r2SCAN+rVV10 predicts that HfZnAl2 in P4/mmm has a formation energy of -0.42 eV per atom. r2SCAN+rVV10 predicts that Nd(OH)2F in P2_1/m has a volume of 10.5 Å³ per atom. r2SCAN meta-GGA gives the (221) surface of Nb3Si2 in P4/mbm a surface energy of 2.22 J/m². r2SCAN meta-GGA gives the (11-21) surface of Hf3Co2In3 in P-62m a surface energy of 1.67 J/m². DFT (PBEsol) gives Sr2Nb5O9 in P4/mmm a shear modulus of 105 GPa and a Young's modulus of 268 GPa. r2SCAN meta-GGA gives Li6MgSn2 in Pnnm a volume of 17.9 Å³ per atom. Boltzmann equation in r2SCAN predicts that Ca2La2MgTi3O12 in P1 has a share of the lattice thermal conductivity that is tunnelling between modes at 300 K by the Boltzmann equation in r2SCAN of 37.21 %, a ratio of the best direction's lattice thermal conductivity to the worst's at 300 K by the Boltzmann equation in r2SCAN of 1.18, a lattice thermal conductivity in its worst direction at 300 K by the Boltzmann equation in r2SCAN of 2.31 W/(m K), a mean width of the phonons, as a share of their frequency, at 300 K by the Boltzmann equation in r2SCAN of 3.94 % and a mean lattice thermal conductivity in r2SCAN at 300 K of 2.48 W/(m K). Boltzmann equation in PBEsol gives ordered Mg0.25Hg0.5Cd0.25Te in I-42m (temperature: 300, grain: 20) a mean lattice thermal conductivity at 300 K by the Boltzmann equation in PBEsol of 1.06 W/(m K), a lattice thermal conductivity in its worst direction at 300 K by the Boltzmann equation in PBEsol of 0.88 W/(m K), a ratio of the best direction's lattice thermal conductivity to the worst's at 300 K by the Boltzmann equation in PBEsol of 1.31, a mean width of the phonons, as a share of their frequency, at 300 K by the Boltzmann equation in PBEsol of 4.51 %, a share of the lattice thermal conductivity that is tunnelling between modes at 300 K by the Boltzmann equation in PBEsol of 6.52 % and a mean lattice thermal conductivity in grains of 20 nm at 300 K by the Boltzmann equation in PBEsol of 0.449 W/(m K).